DFT results

3C-SiC, aluminum-on-silicon substitution adjacent to a boron-on-carbon substitution, lowest formation energy configuration for each q by HSE06 (remark: not checked against measurements) => hydrostatic strain-induced shift in formation energy for charge state q = 0 at ΔV/V = -1.5% 181 meV, hydrostatic strain-induced shift in formation energy for charge state q = 0 at ΔV/V = +1.5% -181 meV, E_f(ε) − E_f(0) for charge state q = 0, biaxial strain ε = -2% in the (001) plane, most favorable orientation 238 meV, E_f(ε) − E_f(0) for charge state q = 0, biaxial strain ε = +2% in the (001) plane, most favorable orientation -372 meV, ΔE_form (-1% strain, uniaxial stress ∥ [110], q = 0, most stable orientation) 20 meV, ΔE_form (+1% strain, uniaxial stress ∥ [110], q = 0, most stable orientation) -130 meV
ferroelectric orthorhombic HfO2, silicon-on-hafnium substitution adjacent to a strontium-on-hafnium substitution, lowest formation energy configuration for each q by HSE06 (remark: not checked against measurements) => ΔE^f (q = -2, EF = Ev, hydrostatic, ΔV/V0 = -1.5%) 215 meV, ΔE^f (q = -2, EF = Ev, hydrostatic, ΔV/V0 = +1.5%) -227 meV, change in defect formation energy at -2% biaxial strain in the (001) plane for charge state -2, with the Fermi level at the VBM 226 meV, change in defect formation energy at +2% biaxial strain in the (001) plane for charge state -2, with the Fermi level at the VBM -488 meV, strain-induced shift in formation energy for charge state q = -2 with EF at the valence band maximum, uniaxial stress along [100], ε = -1% 18 meV, strain-induced shift in formation energy for charge state q = -2 with EF at the valence band maximum, uniaxial stress along [100], ε = +1% -35 meV